Calculated properties

Task: estimate the r²SCAN+D4 result for neutral Li in an interstitial position in Na₂HOBr in P2₁/m (30-atom cell, from the pure elements).
Answer: formation energy 1.59 eV

Q: What does HSE give for a neutral Te vacancy in RbCs₃Te₂ in P-4m2 (24-atom cell, from the pure elements) (remark: doubtful: it includes the strain energy of another functional's geometry)?
A: The formation energy is 3.92 eV.